{"formula": "amorphous InGaZnO₄ (a-InGaZnO₄)", "case": "Zn atom (bonded to 3 O and 1 H; to 4 O without the defect; 1.65 Å from the defect) at an O vacancy holding one H (charge -1; as H on metal; the missing O was bonded to 3 In and 1 Zn; nearest metals Zn at 1.6 Å, In at 2.0 Å, In at 2.3 Å, In at 2.5 Å and Ga at 3.6 Å)", "xc": "r²SCAN", "remark": "not checked against measurements; a learned potential made the glass; metals trap two of the electrons, and in HSE06 such forms are almost never as stable as charge +1; without the cell's charged background, about 0.2 eV higher per unit of positive charge; with the core hole its sign may differ", "initial-state Zn 1s binding energy relative to the average for zinc in the defect-free film [eV]": 0.47, "initial-state Zn 1s core-level binding energy shift relative to the same atom in the defect-free structure [eV]": 0.43}